First-principles data

Q: What does r²SCAN give for a C-on-N substitution (C_N) in TaSrNO2 [I4cm, #108] (1 out of 8)?
A: The M_tot per cell is 1 μ_B and the largest atomic spin magnetic moment is 0.422 μ_B.